## the gas-phase reaction WO2HF → WO2 + HF
transition-state theory on PBE0-D3(BJ) results
remark: not checked against measurements; the saddle lies below the separated products
log10 of the HPL rate constant k∞ in s⁻¹ at 200 °C: -24.1
log10 of the HPL rate constant k∞ in s⁻¹ at 300 °C: -17.0
log10 of the HPL rate constant k∞ in s⁻¹ at 400 °C: -11.9

## interstitial Cl in amorphous Ga-Zn oxide (Ga:Zn = 2:1), at a site where it rests at charge -1 as a chloride ion, with Cl bonded to Ga at 2.29 Å, Ga at 2.60 Å, Fermi level at the conduction band minimum, against ½Cl2
HSE results
remark: a learned potential made the glass; not checked against measurements; one site in one model
E^f (q = -1): -0.96 eV

## monoclinic HfO2 [P2_1/c], Al_Hf-Al_Hf, charge -2, atom: Al with 5 O at 1.85 to 2.02 Å, part of the defect
r²SCAN ΔSCF results
remark: such values missed their lab check, which had only other elements
Al 2p core-level shift with respect to Al_Hf in the -1 charge state: -0.25 eV
initial-state component of the Al 2p XPS chemical shift, referenced to aluminum substituting for hafnium in the -1 charge state: -0.28 eV
final-state screening term in ΔEB(Al 2p) relative to Al_Hf(q = -1): 0.03 eV

## layer of adsorbed C5H5 on a Ni(111) slab, cell cross-section 1.32 nm^2
optB88-vdW//rev-vdW-DF2 results
remark: not checked against measurements; at best metastable in rev-vdW-DF2
E_form per adsorbate (mean, 3.8 nm⁻², reference states CH4(g), H2(g)): 5.04 eV

## cubic Rh [Fm-3m], Os_Rh
r²SCAN results
point-defect relaxation volume from a 216-site supercell calculation: 0.2 Å3
separation between the defect atom and its nearest Rh neighbour: 2.67 Å
net atomic charge of the Os defect atom from Bader analysis: 0.19 e

## hexagonal cadmium selenide (CdSe) [P6_3mc], deformation-type intrinsic stacking fault (I2) on (0001)
HSE06 on r²SCAN geometries results
electron potential energy discontinuity at the fault, positive if higher on the cation-face side: -0.056 eV

## amorphous In-Ga-Zn oxide (In:Ga:Zn = 2:1:2), O atom (bonded to 1 In and 2 Ga at 1.83 to 2.14 Å), defect-free, quenched sample 3
r²SCAN results
remark: such values missed their lab check; a learned potential made the glass; the sign means little, as η is near 1
¹⁷O quadrupolar coupling constant C_Q: 4.81 MHz
EFG asymmetry parameter η: 0.91

## an adlayer of Me-amd on Al/Co-terminated CoAl(110), 1.6 nm² cell, Me-amd: N,N'-dimethylacetamidinate
rev-vdW-DF2 results
remark: not checked against measurements; the surface itself rearranges; a forced packing, past saturation; the program warned about an electronic state
Ē_f per adsorbate (θ = 4.4 nm⁻², zero of energy: CH4(g), NH3(g), H2(g)): 3.92 eV

## tetragonal Cu-Al compound CuAl2 [I4/mcm], vacancies created by randomly removing Cu atoms, 2.9 defects per 100 lattice sites, i.e. 9% of the Cu sublattice
GGA-PBEsol results
Fermi-level DOS per atom: 0.35 states/(eV atom)

## SiHI3 on Cu(111)
detailed balance with unit sticking on r²SCAN+rVV10//rev-vdW-DF2 results
remark: the same calculation in rev-vdW-DF2 missed its lab check on binding energies; some starts fell apart, so it may be short-lived
log10 of the desorption rate constant in s⁻¹ at 200 °C: 5.0
log10 of the desorption rate constant in s⁻¹ at 300 °C: 6.9
log10 of the desorption rate constant in s⁻¹ at 400 °C: 8.3

## zinc oxide (ZnO), Ga_Zn-V_Zn, charge 0, spin 1/2, about C1 symmetry, nucleus: Zn with 4 O at 1.92 to 2.01 Å, 2.01 Å from the atom with the most spin
PBEsol on HSE06 geometries results
CQ(⁶⁷Zn): 8.65 MHz
spin-up minus spin-down electron count in the atom's Voronoi cell: 0.017 electrons

## dissociation of adsorbed cyclo[C(CH2CH3)CHCH(O)CHCH] into adsorbed EtCp and adsorbed O on the Ru(10-11) surface
r²SCAN+rVV10//rev-vdW-DF2 results
remark: not checked against measurements
ΔEr (each adsorbed species calculated separately): -1.32 eV

## AsCl2(SH)⁻(g) → AsCl2(g) + SH⁻(g)
ωB97M-V//ωB97X-D3(BJ) results
remark: not checked against measurements
0 K dissociation energy: 2.03 eV

## Ge(110), with one H on each top Ge atom, etch step (*Ge)(*GeH)2GeH + HCl(g) → (*Ge)(*GeH)2GeCl + H2(g) (HCl replacing H), 1.36 nm² cell
RPBE//r²SCAN+rVV10 results
remark: r2SCAN+rVV10 missed its lab check on barriers; a state may be no true minimum
reverse activation energy relative to the adsorbed products: 1.95 eV

## InGaZnO4 in the amorphous phase, O atom (bonded to 3 In; 3.21 Å from the defect) at an O vacancy holding one H (charge -1; as H on metal; the missing O was bonded to 3 In and 1 Zn; nearest metals Zn at 1.6 Å, In at 2.0 Å, In at 2.3 Å, In at 2.5 Å and Ga at 3.6 Å)
r²SCAN results
remark: such values missed their lab check; a learned potential made the glass; metals trap two of the electrons, and in HSE06 such forms are almost never as stable as charge +1
¹⁷O quadrupolar coupling constant C_Q: 4.91 MHz
EFG asymmetry parameter η: 0.31

## Σ9 (221)[1-10] symmetric tilt grain boundary in CsCl-type IrAl
RPBE results
remark: not checked against measurements
separation energy: 2.76 J/m²

## a-Si3N4 with 4.3 NH2/nm² and 4.3 NH/nm², reaction C3H7Cl2Si* + H2 → C3H8Cl2Si + H* at a full inhibitor layer of trichloro(propyl)silane (bound by Si(nPr)Cl3 + H* → SiC3H7Cl2* + HCl; 2.6 per nm²), cell footprint 1.16 nm², gas pressure set to 10 Pa
transition-state theory on HSE06-D3(BJ)//r²SCAN+rVV10 results
remark: r2SCAN+rVV10 missed its lab check on layers' densities and losses; a higher saddle may lie on the way; its edge-sharing tetrahedra may be unusually reactive; one patch of a glass that a learned potential made; the loss may only thin the layer; the slab has a lower form
common logarithm of the net per-site reaction rate in s⁻¹ at 150 °C, competition from other reactions ignored: -21.5
common logarithm of the net per-site reaction rate in s⁻¹ at 250 °C, competition from other reactions ignored: -16.9
common logarithm of the net per-site reaction rate in s⁻¹ at 350 °C, competition from other reactions ignored: -13.8
common logarithm of the net per-site reaction rate in s⁻¹ at 450 °C, competition from other reactions ignored: -11.6

## Si•(O₂Si) dangling bond near the Si(110)/SiO2 boundary, 1.4 Å into the amorphous SiO2 from interface 1, total charge 0, reaction: Si-H + H′2 → Si-H′ + HH′
HISS results
remark: one path at one site in one model; the same calculation in HSE06 missed its lab check
Ea (forward): 2.19 eV
backward barrier: 2.58 eV
EFS − EIS: -0.39 eV

## SiH adlayer on Mo/Si-terminated t-MoSi2(110), cell cross-section 1.25 nm^2
rev-vdW-DF2 results
electron work function at a surface coverage of 8.0 nm⁻²: 4.51 eV
q_Bader per adsorbate (average, 8.0 nm⁻²): -0.07 e
electron work function at a surface coverage of 12.0 nm⁻²: 4.64 eV
q_Bader per adsorbate (average, 12.0 nm⁻²): -0.04 e
electron work function at a surface coverage of 12.8 nm⁻²: 4.70 eV
q_Bader per adsorbate (average, 12.8 nm⁻²): -0.05 e

## gas-phase ion-pair formation e⁻ + B(NMe2) → B⁺ + NMe2⁻ + e⁻
r²SCAN-D4//ωB97X-D3(BJ) results
remark: not checked against measurements
thermochemical reaction threshold ΔE(0 K): 13.33 eV

## gas-phase reaction HfCpCl3 + C6H5OH → Hf(OC6H5)CpCl2 + HCl, second reactant: a molecular model of a phenolic hydroxyl; surface modeled: an oxidised carbon mask, or a resist
PBE0-D3(BJ)//ωB97X-D3(BJ) results
remark: not checked against measurements
enthalpy change of the reaction at 298 K: 12.8 kJ mol⁻¹

## product complex of the gas-phase protolysis Cu(Me-amd) + HI → CuI + HMe-amd, singlet; HMe-amd: N,N'-dimethylacetamidine, Me-amd: N,N'-dimethylacetamidinate
ωB97M-V//ωB97X-D3(BJ) results
remark: not checked against measurements
enthalpy relative to the separated reactants at 298 K: -300.0 kJ mol⁻¹

## amorphous WO3 with 4.1 OH/nm² (model of the native oxide on W), butylphosphonic acid adsorbed, simulation cell cross-section 1.46 nm²
ωB97M-V//r²SCAN+rVV10 results
remark: not checked against measurements; one patch of a glass that a learned potential made
molecular ΔE_ads (negative for binding): -1.56 eV

## the gas-phase reaction CoCp2 + Si(NH2)4 → Co(NHSi(NH2)3)Cp + CpH, second reactant: a molecular model of an amino group; surface modeled: silicon nitride
ωB97X-D3(BJ) results
length of the reacting Co–C bond in the first reactant: 2.08 Å
first-reactant Mayer bond order for the Co–C bond that undergoes reaction: 2.18
Hirshfeld partial charge on the Co atom of the first reactant: 0.12 e
length of the hydrogen–nitrogen bond that reacts in the second reactant: 1.01 Å
Mayer bond order of the reacting H-N bond in the second reactant: 0.95

## Q³ α-cristobalite SiO2(101) surface (4.9 SiOH nm⁻²), cell's unreacted O-H bonds (5, held in place) around the step O-H* + InMe3 → O-InMe2* + CH4, supercell cross-section 1.6 nm²
PBEsol Born charges results
remark: not checked against measurements; rough, from few k-points
sum of the infrared intensities of their stretching vibrations before the step, for light polarized along the surface normal: 34 km/mol

## aluminum nitride (AlN), C_i, charge state 0, Cs symmetry
RPBE at r²SCAN's lattice results
remark: the ground state's spin is unsure
C-N bond distance at the defect site: 1.316 Å

## gas-phase reaction ZnCl2(AsH3) → ZnCl2 + AsH3
PBE0-D3(BJ) results
remark: not checked against measurements
BDE_298: 32.3 kJ mol⁻¹
reaction entropy at 298 K and 1 bar: 97 J/(mol K)

## dipolar dissociation (DD) channel e⁻ + GeF(OH) → [OH]⁻ + [GeF]⁺ + e⁻ (gas phase)
PBE0-D3(BJ)//ωB97X-D3(BJ) results
remark: not checked against measurements
thermochemical reaction threshold ΔE(0 K): 10.48 eV

## rutile-structured TiO2 with Ti-site co-substitution of 1 Y and 1 Ta per 16-f.u. supercell, most stable configuration found, cell and ions fully relaxed, Cm symmetry, ideal rutile axes (a ≤ b)
GGA-PBEsol results
remark: not checked against measurements; the rutile cell can't hold a distortion that may lower it; functionals disagree on how polar it is; undoped rutile TiO2 comes out much too soft; includes local shifts around the defects
average polar displacement of Ti along a: 0.001 Å
mean Ti polar displacement along the b axis: 0.001 Å
mean polar displacement Δ_Ti along c: 0.076 Å
formal-charge ionic polarization: 13.8 μC cm⁻²

## amorphous Al2O3 with 7.2 OH per nm², reaction Mo(CO)6 → Mo(CO)5* + CO at a full inhibitor layer of 2,2,6,6-tetramethyl-3,5-heptanedione (enol) (bound by Hthd + OH* → C11H19O2* + H2O; 1.8 per nm²), less one molecule per cell,, 1.11 nm² cell
optB88-vdW//r²SCAN+rVV10 results
remark: not checked against measurements; one patch of a glass that a learned potential made; the slab has a lower form
transition-state level, with the zero of energy at the separated reactants: 0.19 eV
ETS − EIS, with the adsorbed state as initial state (IS): 1.08 eV
adsorbed-product state energy with respect to the isolated reactants: -0.46 eV
ΔEr for non-interacting reactants going to non-interacting products: -0.17 eV

## H-covered silicon (001) surface with 2×1 periodicity, apart from the reaction site, containing one Ge atom in the nearest like top-layer site not bonded to the reaction site, reaction SiHCl3(g) → SiHCl2* + Cl* (dissociative adsorption) at the two atoms of one dimer (bare Si and bare Si), periodic surface cell, 2.36 nm²
RPBE//r²SCAN+rVV10 results
remark: not checked against measurements
pre-reaction adsorption energy, negative when bound: 0.14 eV
ΔE_rxn from the separated reactants to the product: -1.51 eV

## zinc telluride (ZnTe), H_Te
r²SCAN+rVV10 with HSE06 band edges results
remark: such peaks were too low in GaN; this method missed its lab check on levels
photoluminescence peak energy for radiative recombination of a valence-band hole with the defect in charge state -2: 1.40 eV